crystal; symmetry; system; functional; remark; result
Ta2V2C3; P-1; Hf_Ta defect, 1 out of 10; r2SCAN+SOC; -; electronic DOS in a window of about ±0.4 eV centered on the Fermi energy 0.474 states/eV per atom
Mn2GeI6; P-31m; 2D sheet, 2-layer; LDA; not the ground state; electron affinity 3.91 eV